Task: estimate the DFT (LDA) result for LaAuZnP2 (No. 156) (at the lattice parameters of LaAuZnAs2).
Answer: density of states within about 0.2 eV of the Fermi energy 0.062 states/eV per atom

Q: What does LDA (VWN) give for Ti5Te (No. 65) (under an applied pressure of 8 GPa)?
A: The density of states within about 0.2 eV of the Fermi energy is 1.377 states/eV per atom.

Task: estimate the DFT-HSE06 result for TiIrCo2 (No. 123).
Answer: density of states within about 0.2 eV of the Fermi energy 0.517 states/eV per atom and Fermi velocity averaged over the Fermi surface 4.698 10⁵ m/s

Task: estimate the LDA (VWN) result for W3Mo (Pm-3n) (remark: doubtful).
Answer: density of states within about 0.2 eV of the Fermi energy 0.444 states/eV per atom

Task: estimate the DFT (LDA) result for In4LaY (No. 216).
Answer: density of states within about 0.2 eV of the Fermi energy 0.566 states/eV per atom

Q: What does DFT-r2SCAN give for GeSi8C (No. 160) (+1.5% equibiaxial strain in (10-10))?
A: The density of states within about 0.2 eV of the Fermi energy is 0.040 states/eV per atom, the E_strain is 5.621 meV per atom and the average in-plane stress (σ_xx + σ_yy)/2 (tensile > 0) is 3.237 GPa.

Task: estimate the DFT-HSE06 result for AgCu2Br4 (No. 82) (at the lattice parameters of AgCu2I4).
Answer: density of states within about 0.2 eV of the Fermi energy 1.047 states/eV per atom

Q: What does DFT-HSE06 give for WIr2In (No. 123)?
A: The density of states within about 0.2 eV of the Fermi energy is 0.377 states/eV per atom, the Fermi velocity averaged over the Fermi surface is 8.095 10⁵ m/s, the arithmetic mean of the Voigt and Reuss shear moduli is 124.0 GPa, the Hill Young's modulus E_H is 320.3 GPa, the elastic stiffness coefficient c11 is 509.0 GPa and the elastic stiffness coefficient c12 is 116.6 GPa.

Q: What does rVV10 give for Mo3S2Se2Te2 (No. 156)?
A: The density of states within about 0.2 eV of the Fermi energy is 0.465 states/eV per atom.

Task: estimate the LDA (VWN) result for Cu3O (No. 162) (under an applied pressure of 6 GPa).
Answer: density of states within about 0.2 eV of the Fermi energy 0.225 states/eV per atom

Q: What does rev-vdW-DF2 give for Zr2CoIr3In2 (No. 21) (+3% biaxial (010) strain at constant perpendicular cell length)?
A: The density of states within about 0.2 eV of the Fermi energy is 0.426 states/eV per atom.

Q: What does LDA+SOC give for IrCo2GeSi2 (No. 99)?
A: The density of states within about 0.2 eV of the Fermi energy is 0.679 states/eV per atom.

Q: What does mBEEF give for P-Ti3AlC?
A: The density of states within about 0.2 eV of the Fermi energy is 0.559 states/eV per atom.

Task: estimate the DFT-r2SCAN result for Fe4Ni5 (No. 139).
Answer: density of states within about 0.2 eV of the Fermi energy 0.872 states/eV per atom, spin polarization P close to the Fermi level -68.64 % and maximum site-projected spin moment 3.051 μ_B

Q: What does r²SCAN-L give for Zr4B2SnGe (No. 187)?
A: The density of states within about 0.2 eV of the Fermi energy is 0.312 states/eV per atom.

Q: What does rMS-RPBEl give for orthorhombic ruthenium diboride?
A: The density of states within about 0.2 eV of the Fermi energy is 0.199 states/eV per atom.

Task: estimate the HSE12 result for LaCo2Ge2 (No. 139).
Answer: density of states within about 0.2 eV of the Fermi energy 0.228 states/eV per atom

Task: estimate the TM result for Au2ZnGeSe4 (No. 121).
Answer: density of states within about 0.2 eV of the Fermi energy 0.059 states/eV per atom

Q: What does DFT-HSE06 give for InGa3BSb5 (No. 160)?
A: The density of states within about 0.2 eV of the Fermi energy is 0.028 states/eV per atom.

Q: What does DFT-HSE06 give for NbTi3N4 (No. 47) (at the lattice parameters of HfTi3N4)?
A: The density of states within about 0.2 eV of the Fermi energy is 0.354 states/eV per atom.

Q: What does PBEsol+D3(BJ) give for Ga3BN2As2 (No. 8)?
A: The density of states within about 0.2 eV of the Fermi energy is 0.068 states/eV per atom.

Task: estimate the optB88-vdW result for PdAuAgCu (No. 99).
Answer: density of states within about 0.2 eV of the Fermi energy 0.312 states/eV per atom and Fermi velocity averaged over the Fermi surface 8.190 10⁵ m/s

Q: What does DFT-HSE06 give for La2YO3 (No. 164)?
A: The density of states within about 0.2 eV of the Fermi energy is 0.413 states/eV per atom.

Q: What does DFT-r2SCAN give for MgYCu2 (No. 225)?
A: The density of states within about 0.2 eV of the Fermi energy is 0.748 states/eV per atom, the Fermi velocity averaged over the Fermi surface is 4.879 10⁵ m/s, the arithmetic mean of the Voigt and Reuss shear moduli is 22.78 GPa, the Hill Young's modulus E_H is 62.08 GPa, the elastic stiffness coefficient c11 is 109.0 GPa and the elastic stiffness coefficient c12 is 58.16 GPa.